{"compound": "CdI2-type MgI2", "space_group": "P-3m1", "system": "sheet, 1 layer", "method": "PBE+D3(BJ)", "hole effective mass (harmonic mean over directions) [m_e]": 0.579}
{"compound": "S7Sb8Se5", "space_group": "Pm", "method": "r2SCAN+D3(BJ)", "hole effective mass (harmonic mean over directions) [m_e]": 0.673}